crystal & symmetry & system & method & remark & result & experimental value \\
\hline
ScHfZr2N & P4/mmm & - & PBEsol & - & elastic constant C33 240.2 GPa; elastic constant C44 83.34 GPa; Drude plasma energy (mean over directions) 3.610 eV; Drude plasma energy (in the basal plane) 3.760 eV; Drude plasma energy (along c) 3.292 eV; resistivity times mean free path, ρλ (mean over directions) 12.55 10⁻¹⁶ Ω m² & - \\
Sr4PoS3 & Pm-3m & - & optB88-vdW & - & mean electron effective mass 0.38 m_e & - \\
open-framework Si (Si24) & Cmcm & +0.8% uniaxial strain along [010] & PBEsol & - & lowest optical phonon at the zone centre (negative if imaginary) 55.08 cm⁻¹ & - \\
cubic BaMoO3 & - & uniaxially strained by -3% along [111], zero transverse strain & SG4 & - & lowest optical phonon at the zone centre (negative if imaginary) 140.9 cm⁻¹ & - \\
MgZn3Se4 & P-43m & - & GLLB-SC & - & hole mass (harmonic mean over directions) 0.345 m_e & - \\
Cd3PbTe4 & Pmm2 & with the lattice vectors of Cd3HgTe4 & PBEsol & without LO-TO splitting & highest zone-center phonon frequency 169 cm-1 & - \\
RuB (ruthenium monoboride) & I41md & - & PBEsol & - & resistivity times mean free path, ρλ (in the basal plane) 9.384 10⁻¹⁶ Ω m²; resistivity times mean free path, ρλ (along c) 9.969 10⁻¹⁶ Ω m²; energy relative to the P-6m2 structure 77.08 meV/atom & - \\
Sr2MnSnO6 & I4/m & biaxial ε∥ = +1.2%, (001) plane & PBEsol & without LO-TO splitting & highest zone-center phonon frequency 748 cm-1 & - \\
NbIr3Si4 & R3 & - & r²SCAN & - & formation energy -0.49 eV/atom & - \\
Pt2RhCu3 & P4/mmm & - & r²SCAN & - & density 14.24 g/cm³; mean distance to the nearest neighbour 2.620 Å; lattice constant a 2.733 Å; lattice constant c 10.67 Å; mean distance from the Rh site to its 12 nearest neighbours 2.648 Å & - \\
scheelite-type SrMoO4 & I41/a & - & r²SCAN & - & static dielectric constant 9.2 & static permittivity 9.49 (ceramic, microwave frequency) \\
V4CrNi & P4/mmm & - & PET-OMat-S (machine-learned potential) & - & lowest optical phonon at the zone centre (negative if imaginary) 106.5 cm⁻¹ & - \\